DFT results

Formula	Space group	System	Functional	Remark	Result
monoclinic AlIn3O6	Pm, no. 6	-	DFT (PBE)	doubtful: it includes the strain energy of another functional's geometry	E_f -1.67 eV/atom
rhombohedral HfTiN2	R3m, no. 160	-	DFT (r2SCAN)	-	E_f -1.67 eV/atom
GaAlNP	Cm	+0.8% biaxial strain in the (001) plane	SCAN	-	theoretical direct gap Eg,dir 0.512 eV
cubic WO3	Pm-3m, no. 221	uniaxial strain ε = -1% along [110]	vdW-DF-C09	-	harmonic average of the effective mass of holes over crystal directions 1.621 mₑ; E_strained − E_unstrained 0.954 meV/atom; uniaxial tensile stress (negative in compression) -2.250 GPa
tetragonal HfNbC2	P4/mmm, no. 123	-	PET-MAD-S 1.6 (machine-learned potential)	-	Hill shear modulus 177.7 GPa; Hill-averaged Young's modulus 431.7 GPa; elastic tensor component C11 489.3 GPa; elastic tensor component C12 177.0 GPa; elastic tensor component C13 88.81 GPa; elastic tensor component C33 580.8 GPa
rhombohedral Al2PAs	R3m, no. 160	+2.4% equibiaxial strain in (0001), other strain components zero	PET-MAD-S 1.6 (machine-learned potential)	-	lowest Γ-point phonon frequency excluding acoustic modes (imaginary reported as negative) 92.96 cm^-1
BiSb5Se3Te6	-	sheet, -0.75% uniaxial strain along a shortest lattice vector	DFT (PBEsol)	-	theoretical direct gap Eg,dir 0.882 eV
YReOs2Si2	Cmmm	-	DFT (PBE)	doubtful	density of states within about 0.2 eV of the Fermi energy 0.722 states/eV per atom
orthorhombic WTiO4	Pmn2_1, no. 31	sheared by +1.2% between the [010] and [001] axes	DFT (PBE)	-	theoretical band gap 0.00 eV
monoclinic RuO4	C2/c, no. 15	pressure: 2 GPa	rev-vdW-DF2	doubtful	harmonic average of the effective mass of holes over crystal directions 2.108 mₑ
HfReS3Se	P3m1	on the lattice of MoReS3Se	PBE+D3(BJ)	-	theoretical band gap 0.00 eV
monoclinic NbBiO5	Cc, no. 9	-	r2SCANh	-	theoretical direct gap Eg,dir 1.635 eV
orthorhombic LuYAl2O6	Imm2, no. 44	-	DFT (r2SCAN)	-	E_f -3.59 eV/atom
rhombohedral BiAlSe3	R-3c, no. 167	constrained to the YAlSe3 lattice	DFT (PBEsol)	-	mean NN distance 2.570 Å; average distance from the Bi site to its 3 nearest neighbors 2.859 Å
tetragonal Na4BaS2I2	P4/mmm, no. 123	-	HSE06@PBE	-	theoretical direct gap Eg,dir 2.988 eV
monoclinic YAlSi2O7	C2, no. 5	-	DFT (PBE)	doubtful	harmonic average of the effective mass of holes over crystal directions 2.574 mₑ